DFT results

[HSE06 on r2SCAN geometries] amorphous oxide with a metal composition of In:Ga:Zn = 3:1:1, In atom (bonded to 5 O; 2.61 Å from the defect) at an O vacancy holding two H (charge +2; as one H on metal and a hydroxyl; the missing O was bonded to 3 In and 1 Ga; nearest metals Ga at 1.7 Å, In at 2.3 Å, In at 2.6 Å, In at 2.9 Å and In at 3.3 Å) (remark: such values missed their lab check, which had only other elements; a learned potential made the glass): quadrupole coupling C_Q of ¹¹⁵In = -308 MHz
[harmonic transition-state theory on RPBE//rev-vdW-DF2] elementary step CH3N* → CH3* + N* on the Ni-terminated (100) surface of δ-Ni2Si (axes b < a < c): log10 of the forward rate constant in s⁻¹ (200 °C) = -2.9, log10 of the forward rate constant in s⁻¹ (300 °C) = -0.1, log10 of the forward rate constant in s⁻¹ (400 °C) = 1.9, log10 of the backward rate constant in s⁻¹ (300 °C, per site at unit coverages) = 4.1
[ωB97M-V//ωB97X-D3(BJ)] gas-phase dissociative ionization e⁻ + SnMeI2 → SnI2 + CH3⁺ + 2 e⁻ (remark: not checked against measurements): thermochemical threshold energy at 0 K = 10.88 eV
[r2SCAN+rVV10 with HSE06 band edges] 1T-hafnium disulfide, B_i (remark: a lower state may be missing; the guest may have taken a host atom's site): highest stable charge = 3 e
[RPBE//r2SCAN+rVV10] initially clean Ru(10-10) after adsorption of 2.2 O atoms per nm², surface area of 0.92 nm² per cell (remark: r2SCAN+rVV10 missed its lab check on level shifts; r2SCAN+rVV10's magnetism here may be an artefact): work function = 4.86 eV, change in work function from the unmodified surface = 0.29 eV
[DD-PBE0] interstitial H in amorphous In-Ga-Zn oxide (In:Ga:Zn = 5:1:6), 162-atom sample no. 1, Fermi level at the conduction band minimum, against ½H2 (remark: a learned potential made the glass; not checked against measurements): formation energy at the most stable site (charge +1) = -0.94 eV, formation energy at the most stable site (charge -1, counting only the hydride at -1) = 0.72 eV
[PBEsol] β-Si3N4(0001) with 6.0 NH2/nm² and 6.0 NH/nm², band of the wag of NH2 bonded to Hf and Si (mixed with the Si-N stretch of NH2 bonded to Hf and Si; the lower in wavenumber of 2 such; one mode per cell) at the reacting site after the step N-H* + Hf(OMe)4 → N-Hf(OMe)3* + MeOH, in-plane cell area of 1.5 nm² (remark: such values missed their lab check in r2SCAN+rVV10; the product may have lower forms): harmonic wavenumber = 769 cm-1
[HSE06 on r2SCAN geometries] amorphous oxide with a metal composition of In:Ga:Zn = 1:2:1, O atom (bonded to 3 Ga and 1 Zn; 3.90 Å from the defect) at interstitial H (charge -1; as a hydroxyl; nearest metals Zn at 2.3 Å, Ga at 2.4 Å, Zn at 2.9 Å, In at 2.9 Å and Ga at 3.0 Å) (remark: such values missed their lab check; a learned potential made the glass; metals trap two of the electrons, and in HSE06 such forms are almost never as stable as charge +1; includes a lasting rearrangement of the glass): quadrupole coupling C_Q of ¹⁷O = 2.32 MHz
[B3LYP-D4/C-PCM with no outer waters] [Ta(C3H7NO2)(OH)5] in aqueous solution, octahedral, singlet, ligand bound by 1 carboxyl O, protonated at amine N; ligand, in any protonation state: β-alaninate: highest harmonic wavenumber = 3842 cm-1
[optB88-vdW//r2SCAN+rVV10] 4H-SiC(0001) surface with each outermost Si atom capped by a single H, reaction Mo(CO)6 → Mo(CO)5* + CO, A = 0.98 nm² per cell (remark: r2SCAN+rVV10 missed its lab check on barriers; on the hexagonally stacked one of this polytype's two terraces; the saddle may be that of another motion): activation barrier (from the adsorbed state) = 1.50 eV, transition-state energy (relative to the separated reactants) = 1.10 eV
[PBEsol ΔSCF on r2SCAN+rVV10 geometries] bare Mo(110), C atom (bonded to 3 H and Si; one of 3 alike) of intact adsorbed SiMe3(NEt2), coverage 0.89 per nm² (remark: its lab check passed, but had no case like this): core-level C 1s binding energy (from the Fermi level, calibrated to one measured line) = 284.21 eV
[ωB97M-V//ωB97X-D3(BJ)] gaseous RuMe⁻, triplet, anion of: methylruthenium (remark: the singlet is spin-contaminated, so the true gap is probably about twice this; spin-contaminated): electronic energy of the singlet relative to the triplet = 0.51 eV
[PBEsol] polar o-ZrO2 with 6.25% of the cations replaced by La and 1.56% of the O sites left vacant as compensation, (111) film, 0% biaxial strain, Zr30La2O63 SQS cell, single domain, axis 1 = long axis, axis 3 ∥ P (fluorite reference) (remark: not checked against measurements): piezoelectric constant e33 = -1.52 C/m², piezoelectric constant e31 = -1.47 C/m², piezoelectric constant e32 = -1.75 C/m², piezoelectric constant e15 = -0.28 C/m², piezoelectric constant e24 = 0.73 C/m²
[r2SCAN] a-InGaZnO4 (cooling rate 270 K/ps), O atom (bonded to 1 In and 2 Ga; 3.01 Å from the defect) at an O vacancy holding one H (charge +1; as H on metal; the missing O was bonded to 2 In and 2 Zn; nearest metals Zn at 1.7 Å, Zn at 2.0 Å, In at 2.1 Å, In at 3.0 Å and In at 3.5 Å) (remark: such values missed their lab check; a learned potential made the glass): quadrupole coupling C_Q of ¹⁷O = 4.36 MHz, field-gradient asymmetry η = 0.09
[rev-vdW-DF2] outward diffusion of H at the Al-terminated γ-TiAl(110) surface, indices of the four-atom cell, 1.5 H atoms/nm², from its most stable site 2.15 to 4.3 Å deep to that up to 2.15 Å deep (remark: not checked against measurements): overall barrier (without zero-point energy) = 0.17 eV, zero-point correction to the barrier = -0.04 eV, rate prefactor (300 °C) = 1.1e+13 s⁻¹
[r2SCAN+rVV10] hydroxylated α-Al2O3(0001), with 15.3 bridging OH per nm², reaction O-H* + O-MoF5* → (O)2MoF4* + HF (later ligand exchange; following O-H* + MoF6 → O-MoF5* + HF; the grafted Mo is bonded to one O of the surface), 1.37 nm² cell (remark: not checked against measurements): reaction energy (to the separated products) = 1.13 eV, reaction energy (to the separated products, at the best site found) = 0.56 eV, reaction energy (to the adsorbed products, before desorption) = 0.44 eV, desorption energy of the gaseous product = 0.70 eV